{"formula": "SrRh5As2", "sg": "Immm", "case": "(100) surface, ending in SrRh5As2 over SrRh5As2", "xc": "r²SCAN", "surface energy [J/m²]": 1.45}